Computed values

When the Ge_Y–Ge_Y center in bixbyite Y2O3 (charge -1, spin 1/2, on the Y site with 6 O at a mean 2.28 Å and the Y site with 6 O at a mean 2.28 Å, about C1 symmetry, nucleus: Y with 6 O at 2.22 to 2.32 Å, 3.83 Å from the atom with the most spin) is calculated with r2SCAN on HSE06 geometries (remark: this charge is never the stable one; the isotropic part lacks core polarization), the isotropic ⁸⁹Y hyperfine coupling a is -11.5 MHz and the axial ⁸⁹Y hyperfine coupling b (A∥ = a + 2b) is -1.21 MHz.